Simulation summary

Crystal, Case, Method, Result, lab value
rock-salt lead sulfide, -, PET-OMat-S (machine-learned potential), polycrystalline longitudinal sound velocity 3.385 km/s; vt (polycrystal) 1.892 km/s; θD^el 208.9 K, "longitudinal speed of sound = 3450 m/s, or 3.45 km/s (300 K, ultrasonic pulse-echo), transverse speed of sound = 1900 m/s (300 K, ultrasonic pulse-echo), Debye temperature = 229 K (from elastic constants)"
CdTiCl6, "sheet, +2.4% biaxial strain in its plane", HSE06, ionization potential 8.78 eV, -